First-principles data

(11-22) CuGa3Ti5 surface [P6_3/mcm]; DFT-r2SCAN; surface energy γ: 1.82 J m⁻²
Zr4N [Cmce], (221) surface; DFT-r2SCAN; surface energy γ: 1.88 J m⁻²
(10-13) BiLiSnTe3 surface [P3m1]; r2SCAN+rVV10 (remark: perhaps lowered by a distortion); surface energy γ: 0.37 J m⁻²
(110) CoFe4Ge surface [P4/mmm]; DFT-r2SCAN; surface energy γ: 1.69 J m⁻²
(130) Nb3Si surface [I-4]; DFT-r2SCAN; surface energy γ: 2.49 J m⁻²
(001) MgO4SnZn surface [P4_122]; DFT-r2SCAN; surface energy γ: 1.29 J m⁻²
(110) GdKS4 surface [P4/nbm]; DFT-r2SCAN; surface energy γ: 0.42 J m⁻²
(110) Hg2SSe surface [P-4m2]; r2SCAN+rVV10; surface energy γ: 0.27 J m⁻²
(116) chalcopyrite As2SnZn surface [I-42d]; DFT-r2SCAN; surface energy γ: 0.74 J m⁻²
(10-2) S6Sc3Y surface [P2_1/m]; r2SCAN+rVV10; surface energy γ: 0.89 J m⁻²
(131) GaTi3Zn2 surface [Cmmm]; DFT-r2SCAN; surface energy γ: 1.77 J m⁻²
(102) BiNb5 surface [P4_2/mmc]; DFT-r2SCAN; surface energy γ: 2.04 J m⁻²